DFT results

| crystal | symmetry | system | theory | result |
|---|---|---|---|---|
| Nd(CO3)2 | C2/c | (10-1) surface | r2SCAN meta-GGA | surface energy 0.38 J/m² |
| Be3Sb2P4 | R3m | - | r2SCAN+rVV10 | volume 19.1 Å³ per atom |
| CuCr2O4 | I41/amd | - | a test of r2SCAN+U's magnetic order (no splitting calculated) | mean altermagnetic splitting in HSE06 0.000 eV |
| Rb3AsTeSeS2 | P21/c | (110) surface | r2SCAN meta-GGA | surface energy 0.19 J/m² |
| Sr3Cr2O7 | I4/mmm | - | r2SCAN+U | volume 12.3 Å³ per atom |
| BiP2O6F | P21/c | - | r2SCAN+rVV10 | density 4.78 g/cm³; energy above competing phases -1 meV/atom; cohesive energy 5.03 eV/atom |
| cubic BaBiO3 | Fm-3m | - | HSE06 hybrid DFT | calculated least direct gap 1.69 eV |
| Cs3PrN2 | P-421m | - | r2SCAN meta-GGA | volume 60.8 Å³ per atom |
| Ti2VMoTe5 | P21/m | - | r2SCAN+rVV10 | volume 23.9 Å³ per atom |
| Au2O3Se3S | P1 | - | r2SCAN+rVV10 | volume 19.9 Å³ per atom |
| BaNiInO4 | P21 | - | r2SCAN+U | formation energy -1.74 eV per atom |
| NbAsS5 | P-1 | - | r2SCAN+rVV10 | density 3.57 g/cm³; energy above competing phases 59 meV/atom; cohesive energy 4.16 eV/atom |